At the DFT (PBEsol) level, tetragonal Pd2Pt2NiCu3 (P4mm, no. 99) (superlattice with 1/1 periodicity) shows a net magnetic moment of 0.18 μB per atom. According to HSE06 hybrid DFT, Mn4Fe2AlGa (Pmmm) (1 + 1 superlattice) has a net magnetic moment of 2.30 μB per atom. At the r2SCAN meta-GGA level, monoclinic CoNiSi2 (P21/m, no. 11) (superlattice with 4/4 periodicity) shows a net magnetic moment of 0.13 μB per atom. According to rMS-RPBEl, rhombohedral ZrMnZn3Cu (R3m, no. 160) has a net magnetic moment of 0.33 μB per atom.